Crystal & Symmetry & Functional & Reflectance at 450 nm [%] & Reflectance at 550 nm [%] & Reflectance at 633 nm [%] & Reflectance at 650 nm [%] \\
\hline
Ba2Mg4Sn3Sb & P-4m2 & r2SCAN & 55 & 50 & 43 & 42 \\
OsV & Pm-3m & r2SCAN & 54 & 58 & 53 & 54 \\
BiPd$_{14}$Mg & P4/mmm & r2SCAN & 60 & 64 & 67 & 68 \\
Pd$_{7}$SbP$_{2}$ & I4/mmm & r2SCAN & 40 & 50 & 53 & 54 \\
BaAu4In2 & I4/mcm & r2SCAN & 60 & 58 & 59 & 58 \\
Nb$_{2}$CSe$_{2}$ & R-3m & r2SCAN+rVV10 & 41 & 36 & 39 & 41 \\
Zn$_{2}$CuLa$_{3}$ & P4/mmm & r2SCAN & 62 & 60 & 58 & 58 \\
Ba2Au3AlSn4 & P-4m2 & r2SCAN & 52 & 54 & 53 & 53 \\